[HSE06-D3(BJ)//r2SCAN+rVV10] hydroxylated (101) face of α-cristobalite (SiO2) bearing 4.9 Q³ silanols per nm², etch step (*O)2Si(OH)2 + HCOOH(g) → (*O)Si(OCHO)(OH)2 + *OH (HCOOH breaking the Si-O back bond; once the site has reacted with 1 H2O), computational cell spanning 1.63 nm² in the surface plane (remark: not checked against measurements): adsorption energy before reaction (negative if bound) = -0.85 eV, reaction energy (from the separated reactants to the product) = 0.06 eV, reaction energy (from the separated reactants to the product, at the best site found) = -0.26 eV
[r2SCAN] amorphous InGaZnO4, Ga atom (bonded to 4 O; 3.52 Å from the defect) at an O vacancy (charge +2; the missing O was bonded to 1 Ga and 3 Zn; nearest metals Zn at 2.1 Å, Zn at 2.1 Å, Ga at 2.1 Å, Zn at 2.3 Å and Ga at 3.1 Å) (remark: such values missed their lab check; a learned potential made the glass): quadrupole coupling C_Q of ⁷¹Ga = 16.5 MHz, field-gradient asymmetry η = 0.72
[PBE0-D3(BJ)//ωB97X-D3(BJ)] gas-phase dissociative ionization e⁻ + PtHMe3 → PtHMe2⁺ + CH3 + 2 e⁻ (remark: not checked against measurements): thermochemical threshold energy at 0 K = 8.66 eV
[transition-state theory on rev-vdW-DF2//r2SCAN+rVV10] amorphous Si3N4 surface with 4.3 NH2 nm⁻² and 4.3 NH nm⁻², tetrakis(dimethylamido)molybdenum adsorbed on a full inhibitor layer of acetylacetone (enol) (bound by Hacac + NH2* → C5H7O2* + NH3; 3.4 per nm²), 1.16 nm² supercell, gas pressure 10 Pa (remark: not checked against measurements; one patch of a glass that a learned potential made; the slab has a lower form; with estimated vibrations): log10 of the equilibrium fractional coverage by the intact molecule, ignoring reactions (250 °C) = -7.5